Task: estimate the DFT-r2SCAN result for Sr2Ba2P2O (100) (No. 139) (4.8 Å thin film).
Answer: computed band gap Eg 0.94 eV

Q: What does MS0 give for Hg2MgSeTe2 (No. 8) (remark: doubtful: it includes the strain energy of another functional's geometry)?
A: The E_form is -0.50 eV/atom.

Task: estimate the DFT-r2SCAN result for a Ta_Ti center in TiCa4N4 (No. 2) (sublattice concentration 1/4) (remark: doubtful).
Answer: total magnetic moment per cell 0.333 Bohr magnetons and maximum local spin moment 0.018 Bohr magnetons

Q: What does DFT-PBEsol give for a neutral Sc vacancy (13-fold site) in Sc4NiIn3 (P4/mmm) (32-atom cell)?
A: The D(E) averaged from about 0.4 eV below to about 0.4 eV above EF is 0.694 states/eV per atom, the spin polarization P close to the Fermi level is 9.24 % and the maximum local spin moment is 0.358 Bohr magnetons.

Q: What does DFT-HSE06 give for BeGeN2 (010) (No. 33) (5.9 Å thin film)?
A: The mean NN distance is 1.689 Å, the extent of the slab's atomic coordinates along the surface normal is 4.408 Å and the minimum interatomic distance is 1.589 Å.

Task: estimate the v2-sregTM result for SmKS2 (11-20) (No. 166) (4.1 Å thin film).
Answer: conduction band minimum below the vacuum level 4.25 eV

Task: estimate the DFT (LDA) result for Bi substituting for Ga in α-Ga2O3 (R-3c) (1 in 16) (remark: doubtful: it includes the strain energy of another functional's geometry).
Answer: substitutional energy 3.65 eV

Task: estimate the DFT-PBEsol result for RhCs2F4Cl2 (100) (No. 139) (3.5 Å thin film).
Answer: conduction band minimum below the vacuum level 5.88 eV

Q: What does DFT-HSE06 give for a Pb_Si center in tantalum disilicide (No. 153) (sublattice concentration 1/18)?
A: The D(E) averaged from about 0.4 eV below to about 0.4 eV above EF is 0.245 states/eV per atom.

Q: What does r²SCAN+rVV10 give for a neutral V_S center (site 1 of 3) in Pt4S3Te5 (No. 156) (36 atoms per supercell)?
A: The D(E) averaged from about 0.4 eV below to about 0.4 eV above EF is 0.364 states/eV per atom.

Q: What does LDA+SOC give for CoIr8 (No. 139)?
A: The D(E) averaged from about 0.2 eV below to about 0.2 eV above EF is 1.024 states/eV per atom.

Task: estimate the optB86b-vdW result for the (11-20) surface of alpha-MoB2 (P6/mmm) (4.5 Å film).
Answer: D(E) averaged from about 0.2 eV below to about 0.2 eV above EF 0.583 states/eV per atom

Task: estimate the MACE-MPA-0 (machine-learned potential) result for an Y_Hf center (6-fold site) in Co4Hf3Ge2Si2 (No. 12) (sublattice concentration 1/9).
Answer: substitutional energy -0.09 eV

Q: What does DFT-r2SCAN give for a Zr_Y center in GaRh2YSi (No. 129) (sublattice concentration 1/8) (remark: doubtful)?
A: The substitutional energy is 0.91 eV.

Task: estimate the PET-OMat-S (machine-learned potential) result for Ti3ZnAl2 (P4/mmm) (remark: without LO-TO splitting).
Answer: highest Γ-point phonon frequency 292 cm⁻¹

Q: What does rVV10 give for a neutral Se vacancy in Fe2SSe (P4mm) (32-atom cell, from the pure elements) (remark: doubtful)?
A: The ΔEf is 2.97 eV.